Calculated properties

hybrid DFT (HSE06) run on trigonal Ta3Nb2C2N3 in P3m1, No. 156, Zr dopant on a Ta site (Zr_Ta) (site 1 of 3), site fraction 1/12 finished: mean density of states in a window of roughly ±0.4 eV centred on EF = 0.355 states/eV per atom
r²SCAN+SOC run on orthorhombic Y2PdCuAl4 in Amm2, No. 38, Ga dopant on an Al site (Ga_Al) (12-fold site), site fraction 1/16 finished: mean density of states in a window of roughly ±0.4 eV centred on EF = 0.304 states/eV per atom